{"compound": "Hg3ZnSe2Te2", "space_group": "P3m1", "method": "MACE-MPA-0+D3(BJ) (machine-learned potential)", "Voigt–Reuss–Hill shear modulus [GPa]": 12.39, "Young's modulus (Voigt–Reuss–Hill average) [GPa]": 33.95, "elastic stiffness c11 [GPa]": 60.17, "elastic stiffness c12 [GPa]": 38.21, "elastic stiffness c13 [GPa]": 30.50, "elastic stiffness c33 [GPa]": 74.90}
{"compound": "Mo2Pd3Au3", "space_group": "Pmmn", "system": "(2,2) superlattice", "method": "PET-OMat-S (machine-learned potential)", "Voigt–Reuss–Hill shear modulus [GPa]": 56.70, "Young's modulus (Voigt–Reuss–Hill average) [GPa]": 154.2, "Poisson's ratio from the Hill-averaged bulk and shear moduli": 0.360, "v_L (polycrystal) [km s⁻¹]": 4.272, "transverse wave speed c_T in a polycrystalline solid [km s⁻¹]": 2.000, "Debye temperature from elastic constants [K]": 265.2}
{"compound": "Ta5Nb5Mn2", "space_group": "Pmma", "system": "2 + 2 superlattice", "method": "SevenNet-l3i5 (machine-learned potential)", "Voigt–Reuss–Hill shear modulus [GPa]": 28.44, "Young's modulus (Voigt–Reuss–Hill average) [GPa]": 81.21, "Poisson's ratio from the Hill-averaged bulk and shear moduli": 0.428, "v_L (polycrystal) [km s⁻¹]": 4.356, "transverse wave speed c_T in a polycrystalline solid [km s⁻¹]": 1.548, "Debye temperature from elastic constants [K]": 202.7}
{"compound": "Mo2RhCo", "space_group": "P4/mmm", "method": "SevenNet-l3i5 (machine-learned potential)", "Voigt–Reuss–Hill shear modulus [GPa]": 51.88, "Young's modulus (Voigt–Reuss–Hill average) [GPa]": 145.8, "elastic stiffness c11 [GPa]": 323.9, "elastic stiffness c12 [GPa]": 174.6, "elastic stiffness c13 [GPa]": 248.9, "elastic stiffness c33 [GPa]": 354.1}
{"compound": "SrPd2Al", "space_group": "Pmmn", "method": "MACE-MPA-0 (machine-learned potential)", "Voigt–Reuss–Hill shear modulus [GPa]": 21.91, "Young's modulus (Voigt–Reuss–Hill average) [GPa]": 56.97, "Poisson's ratio from the Hill-averaged bulk and shear moduli": 0.300, "v_L (polycrystal) [km s⁻¹]": 3.584, "transverse wave speed c_T in a polycrystalline solid [km s⁻¹]": 1.916, "Debye temperature from elastic constants [K]": 224.8}
{"compound": "ZrNiAuAl", "space_group": "P-3m1", "method": "PET-OMat-S (machine-learned potential)", "Voigt–Reuss–Hill shear modulus [GPa]": 54.43, "Young's modulus (Voigt–Reuss–Hill average) [GPa]": 144.2, "elastic stiffness c11 [GPa]": 217.0, "elastic stiffness c12 [GPa]": 108.3, "elastic stiffness c13 [GPa]": 93.97, "elastic stiffness c33 [GPa]": 212.3}
{"compound": "Sc4InGaS2", "space_group": "P-6m2", "system": "(1,1) superlattice", "method": "SevenNet-l3i5 (machine-learned potential)", "Voigt–Reuss–Hill shear modulus [GPa]": 35.49, "Young's modulus (Voigt–Reuss–Hill average) [GPa]": 94.09, "ω_max(Γ) of the simulation cell [cm-1]": 365.6, "Poisson's ratio from the Hill-averaged bulk and shear moduli": 0.326, "v_L (polycrystal) [km s⁻¹]": 5.573, "transverse wave speed c_T in a polycrystalline solid [km s⁻¹]": 2.835}
{"compound": "AgGaSeS", "space_group": "Pmm2", "system": "1 + 1 superlattice", "method": "DFT-LDA", "Voigt–Reuss–Hill shear modulus [GPa]": 21.38, "Young's modulus (Voigt–Reuss–Hill average) [GPa]": 58.45, "ω_max(Γ) of the simulation cell [cm-1]": 330.2, "Poisson's ratio from the Hill-averaged bulk and shear moduli": 0.367, "v_L (polycrystal) [km s⁻¹]": 4.308, "transverse wave speed c_T in a polycrystalline solid [km s⁻¹]": 1.976}
{"compound": "BaSrZn4Bi4", "space_group": "P4/mmm", "system": "1 + 1 superlattice", "method": "PET-OMat-S (machine-learned potential)", "Voigt–Reuss–Hill shear modulus [GPa]": 11.82, "Young's modulus (Voigt–Reuss–Hill average) [GPa]": 32.39, "Poisson's ratio from the Hill-averaged bulk and shear moduli": 0.371, "v_L (polycrystal) [km s⁻¹]": 2.745, "transverse wave speed c_T in a polycrystalline solid [km s⁻¹]": 1.244, "Debye temperature from elastic constants [K]": 136.3}
{"compound": "TiNbCo2Cu2", "space_group": "P-3m1", "method": "MACE-MPA-0 (machine-learned potential)", "Voigt–Reuss–Hill shear modulus [GPa]": 33.85, "Young's modulus (Voigt–Reuss–Hill average) [GPa]": 94.90, "elastic stiffness c11 [GPa]": 266.5, "elastic stiffness c12 [GPa]": 139.4, "elastic stiffness c13 [GPa]": 87.84, "elastic stiffness c33 [GPa]": 285.5}
{"compound": "YCu2Ni2In", "space_group": "Imm2", "system": "1 + 1 superlattice", "method": "PET-OMat-S (machine-learned potential)", "Voigt–Reuss–Hill shear modulus [GPa]": 45.69, "Young's modulus (Voigt–Reuss–Hill average) [GPa]": 120.7, "ω_max(Γ) of the simulation cell [cm-1]": 275.5, "Poisson's ratio from the Hill-averaged bulk and shear moduli": 0.322, "v_L (polycrystal) [km s⁻¹]": 4.601, "transverse wave speed c_T in a polycrystalline solid [km s⁻¹]": 2.360}
{"compound": "ZnAs2", "space_group": "I4122", "method": "PET-MAD-S 1.6+D3(BJ) (machine-learned potential)", "Voigt–Reuss–Hill shear modulus [GPa]": 31.98, "Young's modulus (Voigt–Reuss–Hill average) [GPa]": 79.64, "elastic stiffness c11 [GPa]": 70.53, "elastic stiffness c12 [GPa]": 43.37, "elastic stiffness c13 [GPa]": 34.67, "elastic stiffness c33 [GPa]": 105.8}
{"compound": "HfNbCSe", "space_group": "P-6m2", "method": "PET-OMAD-S (machine-learned potential)", "Voigt–Reuss–Hill shear modulus [GPa]": 102.2, "Young's modulus (Voigt–Reuss–Hill average) [GPa]": 256.0, "elastic stiffness c11 [GPa]": 283.4, "elastic stiffness c12 [GPa]": 97.00, "elastic stiffness c13 [GPa]": 123.6, "elastic stiffness c33 [GPa]": 295.3}
{"compound": "Cu2AlGaTe4", "space_group": "Pc", "system": "(2,2) superlattice", "method": "PET-MAD-S 1.6 (machine-learned potential)", "Voigt–Reuss–Hill shear modulus [GPa]": 23.25, "Young's modulus (Voigt–Reuss–Hill average) [GPa]": 60.66, "Poisson's ratio from the Hill-averaged bulk and shear moduli": 0.304, "v_L (polycrystal) [km s⁻¹]": 3.857, "transverse wave speed c_T in a polycrystalline solid [km s⁻¹]": 2.046, "Debye temperature from elastic constants [K]": 225.7}
{"compound": "V3Mo3Sn2", "space_group": "R-3", "system": "2 + 2 superlattice", "method": "PET-MAD-S 1.6 (machine-learned potential)", "Voigt–Reuss–Hill shear modulus [GPa]": 91.46, "Young's modulus (Voigt–Reuss–Hill average) [GPa]": 234.2, "Poisson's ratio from the Hill-averaged bulk and shear moduli": 0.281, "v_L (polycrystal) [km s⁻¹]": 5.791, "transverse wave speed c_T in a polycrystalline solid [km s⁻¹]": 3.199, "Debye temperature from elastic constants [K]": 423.4}
{"compound": "LaCuZn2Ge", "space_group": "Imm2", "method": "PET-OMat-S (machine-learned potential)", "Voigt–Reuss–Hill shear modulus [GPa]": 37.27, "Young's modulus (Voigt–Reuss–Hill average) [GPa]": 96.50, "ω_max(Γ) of the simulation cell [cm-1]": 203.6, "Poisson's ratio from the Hill-averaged bulk and shear moduli": 0.295, "v_L (polycrystal) [km s⁻¹]": 4.258, "transverse wave speed c_T in a polycrystalline solid [km s⁻¹]": 2.297}
{"compound": "Hf2IrPdSi2", "space_group": "Pmc21", "system": "(1,1) superlattice", "method": "PET-OMAD-S (machine-learned potential)", "Voigt–Reuss–Hill shear modulus [GPa]": 97.25, "Young's modulus (Voigt–Reuss–Hill average) [GPa]": 248.2, "ω_max(Γ) of the simulation cell [cm-1]": 380.1, "Poisson's ratio from the Hill-averaged bulk and shear moduli": 0.276, "v_L (polycrystal) [km s⁻¹]": 4.991, "transverse wave speed c_T in a polycrystalline solid [km s⁻¹]": 2.775}
{"compound": "VFeNi2", "space_group": "P4/mmm", "method": "PET-OMat-S (machine-learned potential)", "Voigt–Reuss–Hill shear modulus [GPa]": 106.8, "Young's modulus (Voigt–Reuss–Hill average) [GPa]": 264.1, "elastic stiffness c11 [GPa]": 235.0, "elastic stiffness c12 [GPa]": 119.7, "elastic stiffness c13 [GPa]": 124.0, "elastic stiffness c33 [GPa]": 306.5}
{"compound": "FeNi4Pt", "space_group": "Amm2", "method": "EAM (force field)", "Voigt–Reuss–Hill shear modulus [GPa]": 66.97, "Young's modulus (Voigt–Reuss–Hill average) [GPa]": 179.5, "ω_max(Γ) of the simulation cell [cm-1]": 300.8, "Poisson's ratio from the Hill-averaged bulk and shear moduli": 0.340, "v_L (polycrystal) [km s⁻¹]": 4.818, "transverse wave speed c_T in a polycrystalline solid [km s⁻¹]": 2.373}
{"compound": "AuIn", "space_group": "P63/mmc", "method": "PET-OMAD-S (machine-learned potential)", "Voigt–Reuss–Hill shear modulus [GPa]": 16.13, "Young's modulus (Voigt–Reuss–Hill average) [GPa]": 45.42, "elastic stiffness c11 [GPa]": 88.48, "elastic stiffness c12 [GPa]": 77.19, "elastic stiffness c13 [GPa]": 68.32, "elastic stiffness c33 [GPa]": 153.2}
{"compound": "ordered Hf0.5Ti0.5Ir", "space_group": "P4/mmm", "system": "(1,1) superlattice", "method": "SevenNet-l3i5 (machine-learned potential)", "Voigt–Reuss–Hill shear modulus [GPa]": 48.46, "Young's modulus (Voigt–Reuss–Hill average) [GPa]": 135.0, "elastic stiffness c11 [GPa]": 262.5, "elastic stiffness c12 [GPa]": 160.8, "elastic stiffness c13 [GPa]": 185.1, "elastic stiffness c33 [GPa]": 322.9}
{"compound": "Fe2RbSe2", "space_group": "I4/mmm", "method": "PET-OMat-S (machine-learned potential)", "Voigt–Reuss–Hill shear modulus [GPa]": 18.56, "Young's modulus (Voigt–Reuss–Hill average) [GPa]": 43.53, "elastic stiffness c11 [GPa]": 40.88, "elastic stiffness c12 [GPa]": 3.69, "elastic stiffness c13 [GPa]": 17.27, "elastic stiffness c33 [GPa]": 46.59}
{"compound": "Fe2Ni5Pd5", "space_group": "Pmma", "system": "(2,2) superlattice", "method": "EAM (force field)", "Voigt–Reuss–Hill shear modulus [GPa]": 47.67, "Young's modulus (Voigt–Reuss–Hill average) [GPa]": 130.0, "Poisson's ratio from the Hill-averaged bulk and shear moduli": 0.363, "v_L (polycrystal) [km s⁻¹]": 4.675, "transverse wave speed c_T in a polycrystalline solid [km s⁻¹]": 2.168, "Debye temperature from elastic constants [K]": 310.9}
{"compound": "LaAgCdP2", "space_group": "P3m1", "method": "PET-OMat-S (machine-learned potential)", "Voigt–Reuss–Hill shear modulus [GPa]": 34.74, "Young's modulus (Voigt–Reuss–Hill average) [GPa]": 89.65, "elastic stiffness c11 [GPa]": 134.9, "elastic stiffness c12 [GPa]": 42.53, "elastic stiffness c13 [GPa]": 43.31, "elastic stiffness c33 [GPa]": 114.8}